DFT results

monoclinic Cd2Mg2Te3Se (C2) by r2SCAN+rVV10 => rms displacement along one axis at 298 K (Mg) 0.140 Å, rms displacement along one axis at 298 K (Cd) 0.151 Å, rms displacement along one axis at 298 K (Te) 0.131 Å, rms displacement along one axis at 298 K (Se) 0.127 Å
cubic Ir6Ba4O19 (I23) by r²SCAN => rms displacement along one axis at 298 K (Ba) 0.091 Å, rms displacement along one axis at 298 K (Ir) 0.057 Å, rms displacement along one axis at 298 K (O) 0.084 Å
trigonal NiNaIO6 (P312) by r²SCAN => rms displacement along one axis at 298 K (Na) 0.115 Å, rms displacement along one axis at 298 K (Ni) 0.068 Å, rms displacement along one axis at 298 K (I) 0.066 Å, rms displacement along one axis at 298 K (O) 0.086 Å
tetragonal spinel Cu2GeO4 by r²SCAN => rms displacement along one axis at 298 K (Cu) 0.079 Å, rms displacement along one axis at 298 K (Ge) 0.067 Å, rms displacement along one axis at 298 K (O) 0.085 Å
monoclinic HgCu2GeSe2S2 (C2) by r²SCAN => rms displacement along one axis at 298 K (Cu) 0.134 Å, rms displacement along one axis at 298 K (Hg) 0.146 Å, rms displacement along one axis at 298 K (Ge) 0.092 Å, rms displacement along one axis at 298 K (Se) 0.102 Å, rms displacement along one axis at 298 K (S) 0.102 Å
monoclinic Ag2SrGeSe2S2 (C2) by r²SCAN => rms displacement along one axis at 298 K (Ag) 0.174 Å, rms displacement along one axis at 298 K (Sr) 0.145 Å, rms displacement along one axis at 298 K (Ge) 0.104 Å, rms displacement along one axis at 298 K (Se) 0.118 Å, rms displacement along one axis at 298 K (S) 0.124 Å
rhombohedral Pb2LiNaBr6 (R3) by r2SCAN+rVV10 => rms displacement along one axis at 298 K (Na) 0.175 Å, rms displacement along one axis at 298 K (Li) 0.211 Å, rms displacement along one axis at 298 K (Pb) 0.167 Å, rms displacement along one axis at 298 K (Br) 0.178 Å
orthorhombic C2H6N4O4PRb (Fdd2) by r2SCAN+rVV10 => rms displacement along one axis at 298 K (Rb) 0.138 Å, rms displacement along one axis at 298 K (C) 0.115 Å, rms displacement along one axis at 298 K (P) 0.107 Å, rms displacement along one axis at 298 K (O) 0.133 Å, rms displacement along one axis at 298 K (N) 0.135 Å, rms displacement along one axis at 298 K (H) 0.178 Å